According to r2SCAN+U, triclinic C1 Co1 Na1 O7 S1 [P1] has an a-axis hole mass mh,a of 4.5 m_e. At the DFT-r2SCAN level, cubic Ca3 Rh1 Sr1 [Pm-3m] shows an E_f of -0.2 eV/atom. According to DFT-r2SCAN, Sc2InAl [P4/mmm] has an optical dielectric constant (real part, 633 nm) of 1.4 and an imaginary permittivity ε″ at 633 nm of 17. According to DFT-r2SCAN, rhombohedral Co1 Ni2 Pd1 [R3m] has an avg. Bader charge (Co) of 0.15 e, an avg. Bader charge (Ni) of 0.02 e and an avg. Bader charge (Pd) of -0.20 e. According to DFT-r2SCAN, hexagonal Al3 Ru1 Ti2 [P6_3/mmc] has a Vzz(Ti) of 1.20 ×10²¹ V/m², a titanium electric field gradient (EFG) asymmetry parameter of 0.00, a magnitude of the Ti quadrupole coupling constant of 7.19 MHz, a Ti NQR frequency ν_NQR (highest line) of 1.54 MHz, a Vzz(Ru) of 2.00 ×10²¹ V/m² and a ruthenium electric field gradient (EFG) asymmetry parameter of 0.00. At the r2SCAN+rVV10 level, tetragonal C14H24FeKN8 [I4/m] shows an E_f of -0.1 eV/atom. According to DFT-r2SCAN, monoclinic Ga21 Ho4 Ni10 [C2/m] has a (ρλ)_max (worst transport axis) of 70.1 ×10⁻¹⁶ Ω m². According to DFT-r2SCAN, tetragonal Cu3 Ga4 Se8 [P-4] has a density of states at the Fermi energy of 0.46 per eV per atom.